## hexagonal MoO3 (P6/mmm)
HSE06 hybrid DFT results
calculated E_g: 0.79 eV
experiment: MoO3 (Pnma): band gap = 2.9 eV

## CoWMo2Si8 (Immm)
MACE-MPA-0 (machine-learned potential) results
average volume per atom: 13.2 Å³/atom

## monoclinic Bi4S3Se3 (Pm), Pb_Bi (site 7 of 8), 1 in 16
DFT-LDA results
calculated max. energy gap near E_F: 1.005 eV
calculated gap between the highest occupied and lowest unoccupied levels: 0.000 eV

## HfRe2 (P63/mmc), (10-10) surface, 9.0 Å film
DFT (PBEsol) results
electronic density of states near the Fermi level (within about 0.2 eV): 0.966 states/eV per atom